Simulation summary

aqueous wet-etch step in which HF breaks the Ge-H bond of GeH(GeH₃)₂-H (a cluster model for germanium), no further explicit waters, etchant at 1 mol/L, direct path with no adduct / r2SCAN-D4/SMD//B3LYP-D4 (remark: this method missed its lab check) / Gibbs free energy of association of the separated reactants into the reactant complex at 25 °C 21.1 kJ/mol / transition-state Gibbs energy with respect to the separated reactants at 25 °C (Ge-F bond forming, Ge-H bond breaking, hydrogen transfer) 162.4 kJ/mol / free energy of the product complex with respect to the isolated reactants at 25 °C -18.3 kJ/mol
gaseous SbF4⁻, anion of: antimony tetrafluoride / ωB97M-V//ωB97X-D3(BJ) / ground-state 2S + 1 value 1
monoclinic HfO2 in P21/c, S on O's site, on the O site with 3 Hf neighbours at a mean 2.08 Å, net spin 1 μB at charge +1 and 0 μB at charge 0 / HSE06 (remark: it has rearranged away from the named sites; one charge is never the lowest (negative U); such values missed their lab check) / PL band width W(0 K) for electron capture by the +1 state 0.61 eV
near-interface V_Si in the Si(001)/SiO₂ system, interface model 3, depth 2.0 Å in Si (interface 2), site coordinated by 4 Si / HSE06 (remark: one site in one model; one charge is only metastable; a nearby site is lower; a lower state of another sort isn't counted; this method missed its lab check) / vertical (Franck–Condon) transition level from charge state +2 to +1, above EV of Si -0.12 eV / E_rel (q: +2 → +1, after the vertical transition) 0.13 eV / mass-weighted displacement ΔQ between charge states +2 and +1 2.0 amu^½ Å